Simulation summary

an isolated pair of neutral Mn and Cs atoms, lowest electronic state found, relative to the separate atoms / scalar-relativistic r²SCAN (remark: not checked against measurements) / interaction energy (0.3 Å apart): 8506.2 eV / interaction energy (0.35 Å apart): 5752.3 eV / interaction energy (0.4 Å apart): 4041.1 eV / interaction energy (0.45 Å apart): 2899.6 eV / interaction energy (0.5 Å apart): 2079.3 eV / interaction energy (0.6 Å apart): 1120.7 eV
isolated system of one neutral zinc atom and one neutral platinum atom, state: lowest found, energy reference: free atoms / scalar-relativistic Hartree-Fock (remark: not checked against measurements; lacks spin-orbit coupling, which matters here) / interaction energy (1.6 Å apart): 11.90 eV / interaction energy (1.8 Å apart): 4.334 eV / interaction energy (2 Å apart): 1.378 eV / interaction energy (2.2 Å apart): 0.031 eV
amorphous SiO2 surface at a coverage of 4.1 OH per nm², surface O atom (bonded to Si, and to Si of the adsorbate; 0.3 Å below the adsorbate-free surface's top heavy atom; one of 2 alike) beside the adsorbed product of the step O-H* + O-SiCl3* → (O)2SiCl2* + HCl (earlier: SiCl4 binds at O-H and loses Cl as HCl), adsorption density 0.69 nm⁻² / r²SCAN ΔSCF on r²SCAN+rVV10 geometries (remark: its lab check passed, but had no case like this; one small patch, and a learned potential made the glass; the surface is metastable, as it has a lower form; the product may have lower forms) / core-level O 1s binding energy (from the vacuum level of the adsorbate-free surface, calibrated to one measured line): 538.55 eV / core-level O 1s binding-energy shift (relative to the substrate's own line): 0.34 eV / initial-state part of the O 1s shift (relative to the substrate's own line): 0.25 eV / final-state (screening) part of the O 1s shift (relative to the substrate's own line): 0.09 eV
gas-phase reaction NbCl4(OEt) → NbCl4 + OEt / a collision-limit estimate on r²SCAN-D4//PBE0-D3(BJ) (remark: not checked against measurements) / log10 of an upper bound on the high-pressure rate constant in s⁻¹ (200 °C): -15.8 / log10 of an upper bound on the high-pressure rate constant in s⁻¹ (300 °C): -9.6 / log10 of an upper bound on the high-pressure rate constant in s⁻¹ (400 °C): -5.3